Computed values

amorphous InGaZn4O7 capped with amorphous Al2O3, O vacancy with added S (charge 0; 0.1 Å into the amorphous Al2O3 from the interface; nearest its centre are S at 0.0 Å, Zn at 2.2 Å and Zn at 2.3 Å) in a stack / PBEsol on HSE06 geometries (remark: atoms' shifts narrowly missed their lab check; one small model of the interface; includes a wider rearrangement of the stack) / initial-state Zn 2p binding-energy shift caused by the defect (one atom 2.2 Å from the defect's centre) 0.21 eV / initial-state Zn 2p binding-energy shift caused by the defect (one atom 2.3 Å from the defect's centre) 0.32 eV / initial-state Al 2p binding-energy shift caused by the defect (one atom 2.3 Å from the defect's centre) -0.14 eV / initial-state Ga 2p binding-energy shift caused by the defect (one atom 2.3 Å from the defect's centre) -0.08 eV / initial-state O 1s binding-energy shift caused by the defect (one atom 2.8 Å from the defect's centre) -0.57 eV / initial-state O 1s binding-energy shift caused by the defect (one atom 3.0 Å from the defect's centre, the lower in value of 2 sorts there) -0.51 eV